Calculated properties

We ran r²SCAN on the (100) surface of IrPdGe (P4/nmm) (3.9 Å film) and found that its density of states within about 0.2 eV of the Fermi level is 0.817 states/eV per atom. When hafnium niobium carbide (HfNb2C3) (Immm) is calculated with PET-OMat-S (machine-learned potential), the bulk modulus is 268 GPa.